Formula	Symmetry	Method	Bulk modulus B [GPa]
Co₃Al₂Si	P4/mmm	r²SCAN	206